beta-Si3N4, O_i–O_i pair, charge -1, spin 1/2, about C1 symmetry, nucleus: N with 1 N at 1.36 Å and 2 Si at 1.73 to 1.75 Å, 1.36 Å from the atom with the most spin
functional: HSE06 hybrid DFT
isotropic part of the nitrogen-14 hyperfine tensor: -3.09 MHz
¹⁴N anisotropic hyperfine constant b (A∥ = a + 2b): 4.87 MHz
spin density integrated over the atom's Voronoi cell: 0.084 electrons
spin-up minus spin-down p occupation in the atom's PAW sphere: 0.045 electrons